Calculated properties

compound & symmetry & theory & compression modulus [GPa] \\
\hline
LuCu2ScO4 & P-3m1 & r2SCAN+U & 139 \\
Dy$_{2}$AlVO$_{6}$ & P2$_{1}$/c & r2SCAN+U & 212 \\